| Formula | Space group | Method | Remark | Top optical phonon [cm⁻¹] |
|---|---|---|---|---|
| Zr₂OsSi₂ | C2/m | MACE-MPA-0 (machine-learned potential) | without LO-TO splitting | 437 |
| RuCu₄Al₅ | C2/m | MACE-MPA-0 (machine-learned potential) | without LO-TO splitting | 360 |